First-principles data

r2SCAN+rVV10 run on HgSb4S8 in C2/c finished: mean Bader charge (Hg) = 0.56 e, mean Bader charge (Sb) = 1.29 e, mean Bader charge (S) = -0.71 e
r2SCAN+rVV10 run on W2MoTe2Se4 in P3m1 finished: mean Bader basin volume (W) = 15.3 Å³, mean Bader basin volume (Mo) = 14.2 Å³, mean Bader basin volume (Te) = 27.9 Å³, mean Bader basin volume (Se) = 26.3 Å³
r2SCAN+rVV10 run on Rb2Cu2VTe4 in C222 finished: energy of formation = -0.66 eV per atom
DFT-r2SCAN run on tetragonal Ba2 O6 Ru1 Sr1 in I4/m finished: energy of formation = -2.35 eV per atom
r2SCAN+rVV10 run on BaLa4S5 in C2/m finished: field gradient Vzz (Ba) = 3.16 ×10²¹ V/m², field gradient's asymmetry (Ba) = 0.27, quadrupole coupling size (Ba) = 18.0 MHz, highest NQR line (Ba) = 9.11 MHz
DFT-r2SCAN run on tetragonal B2 C2 Sm1 in P4/mbm finished: states at the Fermi level per eV per atom of its element (Sm 5d) = 0.53, states at the Fermi level per eV per atom of its element (B 2p) = 0.10, states at the Fermi level per eV per atom of its element (C 2p) = 0.065
DFT-r2SCAN run on LaZn2Al in Cmcm finished: unscreened plasma energy of free electrons = 3.07 eV, least unscreened plasma energy over polarisations = 2.78 eV, lowest plasmon = 12.81 eV, plasmonic quality −ε1/ε2 at 633 nm = 0.07, sunlight absorbed by an opaque piece = 38 %, daylight through a 10 nm film = 15 %
DFT-r2SCAN run on Ba4SrAg5 in P4/mmm finished: permittivity at 633 nm (ε1) = 3.4, permittivity at 633 nm (ε2) = 5.9
DFT-r2SCAN run on cubic Ag1 Cu4 Gd1 in F-43m finished: nearest neighbours (Cu–Cu) = 2.49 Å, nearest neighbours (Cu–Ag) = 2.95 Å, nearest neighbours (Gd–Cu) = 2.95 Å
DFT-r2SCAN run on rhombohedral Cu6 Pd1 in R-3m finished: resistivity times mean free path along worst axis = 9.66 ×10⁻¹⁶ Ω m²
r2SCAN+rVV10 run on monoclinic Se3 Sn1 Sr2 in C2/c, Sn-119 Mossbauer data finished: isomer shift against CaSnO3 or SnO2 (Sn) = 3.82 mm/s, quadrupole splitting (Sn) = 0.79 mm/s, field gradient Vzz (Sn) = -9.52 ×10²¹ V/m², field gradient's asymmetry (Sn) = 0.05
DFT-r2SCAN run on cubic Cd13 K1 in Fm-3c finished: energy of formation = -0.09 eV per atom
DFT-r2SCAN run on orthorhombic Ta2 Ti2 Zn1 in Fmmm finished: quadrupole coupling size (Ta) = 838 MHz, highest NQR line (Ta) = 179 MHz, field gradient Vzz (Zn) = -6.65 ×10²¹ V/m², field gradient's asymmetry (Zn) = 0.62, quadrupole coupling size (Zn) = 19.6 MHz, highest NQR line (Zn) = 5.53 MHz
DFT-r2SCAN run on Mn4N3 in I4/mmm finished: nearest neighbours (Mn–N) = 2.02 Å
r2SCAN+U run on tetragonal Cs4 Li1 Np3 O12 in I4/mmm finished: mean Bader basin volume (Cs) = 29.1 Å³, mean Bader basin volume (Li) = 4.8 Å³, mean Bader basin volume (Np) = 13.9 Å³, mean Bader basin volume (O) = 15.0 Å³
DFT-r2SCAN run on orthorhombic Bi1 Mg5 in Pmmn finished: states at Fermi level with spin-orbit coupling = 0.41 per eV per atom